{"formula": "Ga2Al3P3As2", "sg": "#160", "xc": "r2SCAN+SOC", "remark": "doubtful: it includes the strain energy of another functional's geometry", "enthalpy of formation [eV atom⁻¹]": -0.61}